When Zn2Ge2P3Sb (C2) is calculated with GGA-PBEsol (remark: without LO-TO splitting), the ω_max(Γ) is 366 1/cm.